- monoclinic FeSbS (P21/c), T = 600 K: DFT (r2SCAN) grain-interior phonon thermal conductivity parallel to a at 100 nm grain size 4.7 W m⁻¹ K⁻¹, b-axis κph within one 100 nm crystallite 4.6 W m⁻¹ K⁻¹, intragrain lattice thermal conductivity along c for a grain size of 100 nm 4.8 W m⁻¹ K⁻¹
- Zr3O (P6322), at 600 K: DFT (r2SCAN) (remark: metallic, and in good metals electrons carry most of the heat; by r2SCAN, their part is 6.6 W/(m K) at 300 K; the lattice part leaves out scattering by electrons, so may be too high) grain-interior phonon thermal conductivity parallel to a at 100 nm grain size 3.8 W m⁻¹ K⁻¹, b-axis κph within one 100 nm crystallite 3.8 W m⁻¹ K⁻¹, intragrain lattice thermal conductivity along c for a grain size of 100 nm 6.0 W m⁻¹ K⁻¹
- Cu2HgSiSe4 (Pmn21), at 300 K: DFT (r2SCAN) grain-interior phonon thermal conductivity parallel to a at 100 nm grain size 0.85 W m⁻¹ K⁻¹, b-axis κph within one 100 nm crystallite 0.57 W m⁻¹ K⁻¹, intragrain lattice thermal conductivity along c for a grain size of 100 nm 0.65 W m⁻¹ K⁻¹
- monoclinic Ca3AlN3 (P21/c), T = 600 K: DFT (r2SCAN) grain-interior phonon thermal conductivity parallel to a at 100 nm grain size 2.0 W m⁻¹ K⁻¹, b-axis κph within one 100 nm crystallite 1.9 W m⁻¹ K⁻¹, intragrain lattice thermal conductivity along c for a grain size of 100 nm 1.9 W m⁻¹ K⁻¹
- monoclinic CuCr(PO4)2 (P21/m), T = 300 K: r²SCAN+U grain-interior phonon thermal conductivity parallel to a at 100 nm grain size 5.0 W m⁻¹ K⁻¹, b-axis κph within one 100 nm crystallite 5.6 W m⁻¹ K⁻¹, intragrain lattice thermal conductivity along c for a grain size of 100 nm 4.8 W m⁻¹ K⁻¹
- monoclinic Cd2Zn2TeSe3 (C2), T = 300 K: r²SCAN+rVV10 grain-interior phonon thermal conductivity parallel to a at 100 nm grain size 2.3 W m⁻¹ K⁻¹, b-axis κph within one 100 nm crystallite 2.5 W m⁻¹ K⁻¹, intragrain lattice thermal conductivity along c for a grain size of 100 nm 2.5 W m⁻¹ K⁻¹
- Cd2SiO4 (Fddd), at 300 K: DFT (r2SCAN) grain-interior phonon thermal conductivity parallel to a at 100 nm grain size 2.4 W m⁻¹ K⁻¹, b-axis κph within one 100 nm crystallite 2.4 W m⁻¹ K⁻¹, intragrain lattice thermal conductivity along c for a grain size of 100 nm 3.1 W m⁻¹ K⁻¹
- LaYV2O8 (I-4m2), at 600 K: DFT (r2SCAN) grain-interior phonon thermal conductivity parallel to a at 100 nm grain size 2.2 W m⁻¹ K⁻¹, b-axis κph within one 100 nm crystallite 2.2 W m⁻¹ K⁻¹, intragrain lattice thermal conductivity along c for a grain size of 100 nm 3.0 W m⁻¹ K⁻¹
- Ag2CuMnO4 (P2/m), at 300 K: r²SCAN+U grain-interior phonon thermal conductivity parallel to a at 100 nm grain size 4.8 W m⁻¹ K⁻¹, b-axis κph within one 100 nm crystallite 16 W m⁻¹ K⁻¹, intragrain lattice thermal conductivity along c for a grain size of 100 nm 8.6 W m⁻¹ K⁻¹
- tetragonal La2CuZnAs2O2 (P-4m2), T = 300 K: DFT (r2SCAN) (remark: metallic, and in good metals electrons carry most of the heat; the lattice part leaves out scattering by electrons, so may be too high) grain-interior phonon thermal conductivity parallel to a at 100 nm grain size 4.8 W m⁻¹ K⁻¹, b-axis κph within one 100 nm crystallite 4.8 W m⁻¹ K⁻¹, intragrain lattice thermal conductivity along c for a grain size of 100 nm 1.1 W m⁻¹ K⁻¹
- orthorhombic BaSrMgP2 (Cmc21), T = 300 K: r²SCAN+rVV10 grain-interior phonon thermal conductivity parallel to a at 100 nm grain size 3.0 W m⁻¹ K⁻¹, b-axis κph within one 100 nm crystallite 1.3 W m⁻¹ K⁻¹, intragrain lattice thermal conductivity along c for a grain size of 100 nm 2.1 W m⁻¹ K⁻¹
- orthorhombic La3ScS6 (Pnnm), T = 600 K: DFT (r2SCAN) grain-interior phonon thermal conductivity parallel to a at 100 nm grain size 0.76 W m⁻¹ K⁻¹, b-axis κph within one 100 nm crystallite 0.74 W m⁻¹ K⁻¹, intragrain lattice thermal conductivity along c for a grain size of 100 nm 1.6 W m⁻¹ K⁻¹
- tetragonal ErBi2O4Cl (P4/mmm), T = 300 K: DFT (r2SCAN) grain-interior phonon thermal conductivity parallel to a at 100 nm grain size 6.8 W m⁻¹ K⁻¹, b-axis κph within one 100 nm crystallite 6.8 W m⁻¹ K⁻¹, intragrain lattice thermal conductivity along c for a grain size of 100 nm 0.84 W m⁻¹ K⁻¹
- orthorhombic BaZnCl4 (Pnna), T = 300 K: r²SCAN+rVV10 grain-interior phonon thermal conductivity parallel to a at 100 nm grain size 0.64 W m⁻¹ K⁻¹, b-axis κph within one 100 nm crystallite 0.56 W m⁻¹ K⁻¹, intragrain lattice thermal conductivity along c for a grain size of 100 nm 0.43 W m⁻¹ K⁻¹
- CaSn2O5 (Cmcm), at 300 K: DFT (r2SCAN) grain-interior phonon thermal conductivity parallel to a at 100 nm grain size 4.5 W m⁻¹ K⁻¹, b-axis κph within one 100 nm crystallite 2.8 W m⁻¹ K⁻¹, intragrain lattice thermal conductivity along c for a grain size of 100 nm 3.6 W m⁻¹ K⁻¹
- orthorhombic Ba2TiS4 (Pnma), T = 300 K: r²SCAN+rVV10 grain-interior phonon thermal conductivity parallel to a at 100 nm grain size 0.54 W m⁻¹ K⁻¹, b-axis κph within one 100 nm crystallite 0.54 W m⁻¹ K⁻¹, intragrain lattice thermal conductivity along c for a grain size of 100 nm 0.40 W m⁻¹ K⁻¹
- monoclinic Na4Cd2Si3O10 (C2/c), T = 600 K: DFT (r2SCAN) grain-interior phonon thermal conductivity parallel to a at 100 nm grain size 1.2 W m⁻¹ K⁻¹, b-axis κph within one 100 nm crystallite 1.2 W m⁻¹ K⁻¹, intragrain lattice thermal conductivity along c for a grain size of 100 nm 1.6 W m⁻¹ K⁻¹
- tetragonal MgGaAlSe4 (I-4), T = 300 K: r²SCAN+rVV10 grain-interior phonon thermal conductivity parallel to a at 100 nm grain size 3.6 W m⁻¹ K⁻¹, b-axis κph within one 100 nm crystallite 3.6 W m⁻¹ K⁻¹, intragrain lattice thermal conductivity along c for a grain size of 100 nm 5.0 W m⁻¹ K⁻¹
- monoclinic Ru2SbAs3 (Pm), T = 300 K: DFT (r2SCAN) grain-interior phonon thermal conductivity parallel to a at 100 nm grain size 11 W m⁻¹ K⁻¹, b-axis κph within one 100 nm crystallite 16 W m⁻¹ K⁻¹, intragrain lattice thermal conductivity along c for a grain size of 100 nm 12 W m⁻¹ K⁻¹
- β-mercury tetraborate, T = 600 K: DFT (r2SCAN) grain-interior phonon thermal conductivity parallel to a at 100 nm grain size 3.1 W m⁻¹ K⁻¹, b-axis κph within one 100 nm crystallite 4.8 W m⁻¹ K⁻¹, intragrain lattice thermal conductivity along c for a grain size of 100 nm 4.7 W m⁻¹ K⁻¹
- BaSm2NiO5 (Immm), at 300 K: r²SCAN+U grain-interior phonon thermal conductivity parallel to a at 100 nm grain size 3.2 W m⁻¹ K⁻¹, b-axis κph within one 100 nm crystallite 2.2 W m⁻¹ K⁻¹, intragrain lattice thermal conductivity along c for a grain size of 100 nm 1.6 W m⁻¹ K⁻¹
- alpha′-aluminium hydride, T = 600 K: DFT (r2SCAN) grain-interior phonon thermal conductivity parallel to a at 100 nm grain size 9.9 W m⁻¹ K⁻¹, b-axis κph within one 100 nm crystallite 8.4 W m⁻¹ K⁻¹, intragrain lattice thermal conductivity along c for a grain size of 100 nm 14 W m⁻¹ K⁻¹
- gamma-sodium ferrite, T = 300 K: r²SCAN+U grain-interior phonon thermal conductivity parallel to a at 100 nm grain size 2.4 W m⁻¹ K⁻¹, b-axis κph within one 100 nm crystallite 2.4 W m⁻¹ K⁻¹, intragrain lattice thermal conductivity along c for a grain size of 100 nm 3.7 W m⁻¹ K⁻¹
- monoclinic NiP2O6 (nickel metaphosphate) (C2/c), T = 300 K: r²SCAN+U grain-interior phonon thermal conductivity parallel to a at 100 nm grain size 4.4 W m⁻¹ K⁻¹, b-axis κph within one 100 nm crystallite 3.9 W m⁻¹ K⁻¹, intragrain lattice thermal conductivity along c for a grain size of 100 nm 9.9 W m⁻¹ K⁻¹
- monoclinic Na2MnTiS4 (P2/m), T = 300 K: DFT (r2SCAN) grain-interior phonon thermal conductivity parallel to a at 100 nm grain size 1.3 W m⁻¹ K⁻¹, b-axis κph within one 100 nm crystallite 2.2 W m⁻¹ K⁻¹, intragrain lattice thermal conductivity along c for a grain size of 100 nm 1.2 W m⁻¹ K⁻¹
- tetragonal CaSnO2S (P4mm), T = 600 K: DFT (r2SCAN) grain-interior phonon thermal conductivity parallel to a at 100 nm grain size 5.8 W m⁻¹ K⁻¹, b-axis κph within one 100 nm crystallite 5.8 W m⁻¹ K⁻¹, intragrain lattice thermal conductivity along c for a grain size of 100 nm 2.6 W m⁻¹ K⁻¹
- monoclinic NiSO4 (nickel sulphate) (P21/m), T = 600 K: r²SCAN+U+rVV10 grain-interior phonon thermal conductivity parallel to a at 100 nm grain size 4.1 W m⁻¹ K⁻¹, b-axis κph within one 100 nm crystallite 2.8 W m⁻¹ K⁻¹, intragrain lattice thermal conductivity along c for a grain size of 100 nm 0.94 W m⁻¹ K⁻¹
- orthorhombic AlSiP3 (Pnma), T = 600 K: DFT (r2SCAN) grain-interior phonon thermal conductivity parallel to a at 100 nm grain size 4.1 W m⁻¹ K⁻¹, b-axis κph within one 100 nm crystallite 4.0 W m⁻¹ K⁻¹, intragrain lattice thermal conductivity along c for a grain size of 100 nm 3.3 W m⁻¹ K⁻¹
- monoclinic MnCr2Se3S (Cm), T = 300 K: DFT (r2SCAN) grain-interior phonon thermal conductivity parallel to a at 100 nm grain size 2.0 W m⁻¹ K⁻¹, b-axis κph within one 100 nm crystallite 4.8 W m⁻¹ K⁻¹, intragrain lattice thermal conductivity along c for a grain size of 100 nm 2.7 W m⁻¹ K⁻¹
- rhombohedral AlSiP (R3m), T = 600 K: DFT (r2SCAN) grain-interior phonon thermal conductivity parallel to a at 100 nm grain size 20 W m⁻¹ K⁻¹, b-axis κph within one 100 nm crystallite 20 W m⁻¹ K⁻¹, intragrain lattice thermal conductivity along c for a grain size of 100 nm 14 W m⁻¹ K⁻¹
- Ba2TiSe4 (P21/m), at 600 K: r²SCAN+rVV10 grain-interior phonon thermal conductivity parallel to a at 100 nm grain size 0.40 W m⁻¹ K⁻¹, b-axis κph within one 100 nm crystallite 0.42 W m⁻¹ K⁻¹, intragrain lattice thermal conductivity along c for a grain size of 100 nm 0.48 W m⁻¹ K⁻¹
- CaPdVO5 (P-1), at 600 K: DFT (r2SCAN) grain-interior phonon thermal conductivity parallel to a at 100 nm grain size 1.6 W m⁻¹ K⁻¹, b-axis κph within one 100 nm crystallite 1.5 W m⁻¹ K⁻¹, intragrain lattice thermal conductivity along c for a grain size of 100 nm 2.1 W m⁻¹ K⁻¹